Simulation summary

| Compound | Space group | Case | Theory | Remark | Result |
|---|---|---|---|---|---|
| Ta4VMn5 | P4/mmm | -1% biaxial strain parallel to (001) | optB88-vdW | - | computed E_gap 0.00 eV |
| CoIrNi2Cu2 | C2/m | - | rMS-RPBEl | doubtful: it includes the strain energy of another functional's geometry | formation energy per atom 0.08 eV atom⁻¹ |
| NiVO4 | P2/c | at p = 1.5 GPa | DFT (PBEsol) | - | computed E_gap 0.00 eV |
| La2Pt4InPb3 | P-4m2 | on the lattice of La2Pt4InSn3 | TASK | - | computed E_gap 0.00 eV |
| Mg3Y3PtCu2 | P-62m | at p = 4 GPa | DFT (r2SCAN) | - | DOS within ~0.2 eV of EF 0.934 states/eV per atom |
| TiPt2SSe5 | P3m1 | - | rev-vdW-DF2 | - | computed E_gap 0.00 eV |
| Co3Ag2Cu2 | Cm | at p = 10 GPa | PBEsol+DMFT | - | largest paramagnetic-state d-shell local moment at long times 1.078 μB; max. d-shell μ_inst 1.649 μB; mass enhancement m*/m 2.868 |
| Fe5PtCoNi3 | P4mm | +1.6% biaxial strain parallel to (001) | DFT (PBEsol) | - | a 2.598 Å; c lattice constant 17.04 Å; density ρ 10.24 g/cc; mean nearest-neighbour (NN) spacing 2.476 Å; shortest Fe–X distance (X in the first shell) 2.414 Å; distance from Fe to its farthest first-shell neighbor 2.657 Å |